LAK predicts that Mo1 S4 Sn1 (space group Pm) has a N(E) within ~0.2 eV of E_F of 0.271 states/eV per atom.
DFT-PBEsol gives As1 Cu1 Ga2 Te2 (space group I-4m2) an elastic stiffness c44 of 38.91 GPa, a Poisson's ratio (Voigt–Reuss–Hill average) of 0.287, a polycrystalline longitudinal sound velocity of 4.119 km/s, an isotropic aggregate V_S of 2.251 km/s and a θ_D from elastic constants of 254.3 K.